{"formula": "Y2CrFe", "sg": "R3m", "case": "Mn dopant on a Cr site, site fraction 1/7", "xc": "HSE06", "energy of substitution [eV]": 0.2}
{"formula": "pyrite-type tin dioxide", "case": "H dopant on an O site, site fraction 1/16", "xc": "SevenNet-l3i5 (machine-learned potential)", "energy of substitution [eV]": 3.5}